DFT results

formula  space group  case  method  remark  result  measured
rhombohedral Y2C(10-14) on top of tetragonal Mn2Au(001)  -  -  r2SCAN+rVV10  -  interfacial work of separation 2.64 J m-2; shortest nearest-neighbour distance across the interface 2.22 Å; contact potential difference Φ(Y2C) − Φ(Mn2Au) -1.77 eV  -
bixbyite Ho2O3(100) on top of orthorhombic GeAsSe(001)  -  -  r2SCAN+rVV10  -  interfacial work of separation 0.783 J m-2; shortest nearest-neighbour distance across the interface 1.76 Å; interface dipole Δ -0.857 eV  -
full-Heusler Co2FeAl(110)/cubic BP(110) interface  -  -  r2SCAN+rVV10 with HSE06 band edges  this method failed a lab check: a barrier's change between two metals on one substrate  n-type Schottky barrier 1.24 eV; p-type Schottky barrier 0.706 eV  -
Mn3Fe2CoNi3  Cmmm  -  r2SCAN  -  crystal density 7.80 g/cm3; energy above the convex hull of competing phases 17 meV/atom; energy of cohesion 4.42 eV atom⁻¹; DOS at E_F 0.38 per eV per atom  -
cubic PrH2(111) on top of hexagonal AlN(10-10)  -  -  r2SCAN+rVV10  -  shortest nearest-neighbour distance across the interface 1.67 Å; interface dipole Δ -0.708 eV  -
cubic SrO(100) on top of cubic BaO(100), fit 2  -  -  r2SCAN+rVV10  -  interfacial work of separation 0.352 J m-2; shortest nearest-neighbour distance across the interface 2.97 Å; interface dipole Δ -0.103 eV  -
InAs/In0.125Al0.75Ga0.125As0.625Sb0.375 heterostructure, (001) orientation, at the in-plane lattice constant of InP  -  -  HSE06 with spin–orbit coupling  -  conduction band offset E_c(In0.125Al0.75Ga0.125As0.625Sb0.375) − E_c(InAs) 1.10 eV; valence band offset E_v(InAs) − E_v(In0.125Al0.75Ga0.125As0.625Sb0.375) 0.110 eV; computed band gap of InAs 0.319 eV; computed band gap of In0.125Al0.75Ga0.125As0.625Sb0.375 1.53 eV  -
a-Si2Ta2O9 in contact with 4H-SiC  -  -  r2SCAN with hybrid band edges  a learned potential made the glass; this method failed a lab check: barrier for electrons  conduction band offset (Si2Ta2O9 relative to 4H-SiC) 1.04 eV  -
Pt/Si(001) metal-semiconductor junction  -  -  r2SCAN with HSE06 band edges  -  n-type Schottky barrier 0.658 eV; p-type Schottky barrier 0.461 eV  Pt on Si: Schottky barrier for electrons 0.9 eV (n-type, highest recorded for a metal on Si), Schottky barrier for holes 0.25 eV (p-type; thin platinum silicide layer forms at interface)
cubic NaCl(100) on tetragonal AgAlS2(101), fit 2  -  -  r2SCAN+rVV10 with HSE06 band edges  -  valence band offset E_v(NaCl) − E_v(AgAlS2) -2.30 eV; conduction band offset E_c(NaCl) − E_c(AgAlS2) 1.19 eV  -
monoclinic LuNbO4(110) on monoclinic As2Te3(001)  -  -  r2SCAN+rVV10 with HSE06 band edges  -  valence band offset E_v(LuNbO4) − E_v(As2Te3) -2.51 eV; conduction band offset E_c(LuNbO4) − E_c(As2Te3) 2.03 eV  -
Ta4CN  P-3m1, No. 164  -  r2SCAN  -  total magnetic moment per atom 0.0 μB per atom  -
TaCoSi  Pnma, No. 62  (012) slab, spin-paired calculation  PBEsol  -  E_surf 3.1 J m-2  -
Mo2C on ZnSe(001)  -  -  r2SCAN  -  interface energy 1.82 J m-2  -
InAs/In0.125Al0.875Sb heterostructure, (110) orientation, at the in-plane lattice constant of In0.125Al0.875Sb  -  -  HSE06 with spin–orbit coupling  a layer has next to no gap  conduction band offset E_c(In0.125Al0.875Sb) − E_c(InAs) 1.63 eV; valence band offset E_v(InAs) − E_v(In0.125Al0.875Sb) -0.176 eV; computed band gap of InAs 0.0360 eV; computed band gap of In0.125Al0.875Sb 1.49 eV  -
cubic AlP(110) on rhombohedral ZnSnF6(01-12)  -  -  r2SCAN+rVV10 with HSE06 band edges  -  valence band offset E_v(AlP) − E_v(ZnSnF6) 4.33 eV; conduction band offset E_c(AlP) − E_c(ZnSnF6) 0.272 eV  -
B1 KF(100) on tetragonal AcOCl(001)  -  -  r2SCAN+rVV10 with HSE06 band edges  -  valence band offset E_v(KF) − E_v(AcOCl) -1.94 eV; conduction band offset E_c(KF) − E_c(AcOCl) 0.772 eV  -
hexagonal MnAs(10-10) on top of cubic GaP(110)  -  -  r2SCAN+rVV10  -  shortest nearest-neighbour distance across the interface 2.44 Å; interface dipole Δ 0.0947 eV  -
VSe2/ML PtTe2  -  -  r2SCAN+rVV10 with HSE06 band edges  this method failed a lab check: a barrier's change between two contacts, against spectra  n-type Schottky barrier 0.812 eV; p-type Schottky barrier -0.161 eV  -
Ti2Cr3Ge  P63/mmc, No. 194  -  r2SCAN  -  volume per atom 14 A^3/atom  -
rhombohedral AlF3(01-12) on top of SiO2(001) (I-42d)  -  -  r2SCAN+rVV10  -  shortest nearest-neighbour distance across the interface 1.67 Å; interface dipole Δ 0.695 eV  -
cubic MgS(100) on top of tetragonal CuAlS2(110)  -  -  r2SCAN+rVV10  -  interfacial work of separation 0.691 J m-2; shortest nearest-neighbour distance across the interface 2.36 Å; interface dipole Δ -1.85 eV  -
trigonal Ta2C(10-10) on top of 4H SiC(10-10), fit 3  -  -  r2SCAN+rVV10  -  shortest nearest-neighbour distance across the interface 2.32 Å; interface dipole Δ -0.481 eV  -
orthorhombic Pd3S(110) on top of tetragonal BaSrTi2O6(100) [perovskite (110)]  -  -  r2SCAN+rVV10  -  shortest nearest-neighbour distance across the interface 2.08 Å; interface dipole Δ 0.947 eV  -
Ti5CuSn3  P63/mcm  -  r2SCAN+rVV10  -  total magnetic moment per atom 0.3 μB per atom  -
cubic MgAl2O4(111) on hexagonal Al5C3N(0001)  -  -  r2SCAN+rVV10 with HSE06 band edges  -  valence band offset E_v(MgAl2O4) − E_v(Al5C3N) -2.53 eV; conduction band offset E_c(MgAl2O4) − E_c(Al5C3N) 2.44 eV  -
H-phase Ti2AlN(0001) on top of β-Li3Sb(110), fit 4  -  -  r2SCAN+rVV10  -  shortest nearest-neighbour distance across the interface 2.71 Å; interface dipole Δ 1.52 eV  -
WTe3O12  R-3, No. 148  -  a fit to the RPA's screening (on r2SCAN's bands)  -  range-separation parameter μ 1.37 Å⁻¹  -
P42/mnm TaO2(101) on R-3c Al2O3(0001), fit 4  -  -  r2SCAN+rVV10  this method failed a lab check: work of separation  interfacial work of separation 1.38 J m-2  -
hexagonal close-packed Os(0001) on top of cubic ZrN(100)  -  -  r2SCAN+rVV10  -  interfacial work of separation 3.12 J m-2; shortest nearest-neighbour distance across the interface 2.81 Å; contact potential difference Φ(Os) − Φ(ZrN) 3.36 eV  -
Al2Si8C9O  Cm, No. 8  -  r2SCAN+rVV10  -  crystal density 3.19 g/cm3; energy above the convex hull of competing phases 66 meV/atom; energy of cohesion 6.41 eV atom⁻¹  -
cubic SrF2(110) on double perovskite Ca3WO6(001), fit 3  -  -  r2SCAN+rVV10 with HSE06 band edges  -  valence band offset E_v(SrF2) − E_v(Ca3WO6) -2.96 eV; conduction band offset E_c(SrF2) − E_c(Ca3WO6) 1.49 eV  -